HfB₂ in P6/mmm, no. 191, vacancy-mediated migration of Si, substituting for Hf, as a complex with a vacant Hf site | optB86b-vdW on r2SCAN geometries (remark: not checked against measurements; activation energies built on it missed their lab check) | activation energy for migration within the (001) plane 4.72 eV | Em (3D), upper bound 8.37 eV | E_saddle,max (solute hops) − E_min (solute–vacancy pair) 4.72 eV
Ta₄N₅ in I4/m, no. 87, interstitial Li diffusion | optB86b-vdW on r2SCAN geometries (remark: not checked against measurements; the whole cell distorts, so it may depend on the cell's size; a lower path may be missing) | activation energy for migration in the [001] direction 5.53 eV | Em (3D), upper bound 5.63 eV | highest saddle-point energy along the Li diffusion path relative to bulk Li 4.26 eV
diffusion of the pair of substitutional S and a vacancy on Ir sites along the Σ5 (310)[001] symmetric tilt grain boundary in CsCl-type IrAl | r2SCAN (remark: not checked against measurements; a path might leave an antisite behind; a lower path may exist) | energy barrier to migration along [13̄0] 5.25 eV | minimum migration barrier over directions, relative to the bulk value -2.08 eV | migration barrier in the easiest direction minus the bulk's, plus the segregation energy -3.47 eV
Ni adatom on Ni/Si-terminated δ-Ni2Si(011), unreconstructed, termination with the lowest surface energy | RPBE (remark: the same calculation in r2SCAN missed its lab check on pure metals' adatoms; a lower path may exist; may depend on the cell's size; this ideal face wouldn't be stable in equilibrium) | hopping barrier across [100] 1.08 eV
Au in Fm3̄m, no. 225, vacancy-mediated migration of La, substituting for Au, as a complex with a vacant Au site | r2SCAN (remark: not checked against measurements) | migration energy for three-dimensional diffusion 0.38 eV | E_saddle,max (solute hops) − E_min (solute–vacancy pair) 0.14 eV | solute–vacancy binding energy (positive = attractive) 0.40 eV
RhSi in Pnma, no. 62, vacancy-mediated migration of Cu, at a Rh lattice site with a paired Rh vacancy, cell axes ordered b < a < c | RPBE on r2SCAN geometries (remark: not checked against measurements; an upper bound; activation energies built on it missed their lab check) | activation energy for migration in the [010] direction 2.74 eV | in-plane (001) migration barrier, upper bound 2.88 eV | Em (3D), upper bound 3.24 eV | E_saddle,max (solute hops) − E_min (solute–vacancy pair) 1.91 eV
TaC in Fm3̄m, no. 225, interstitial Re diffusion | r2SCAN (remark: not checked against measurements) | migration energy for three-dimensional diffusion 1.02 eV | highest saddle-point energy along the Re diffusion path relative to bulk Re 11.58 eV
Mo₃Si in Pm3̄n, no. 223, vacancy-mediated migration of Rh, substituting for Mo, as a complex with a vacant Mo site | PBEsol on r2SCAN geometries (remark: not checked against measurements; an upper bound; activation energies built on it missed their lab check) | activation energy for migration in the [010] direction 2.96 eV | Em (3D), upper bound 3.08 eV | E_saddle,max (solute hops) − E_min (solute–vacancy pair) 2.03 eV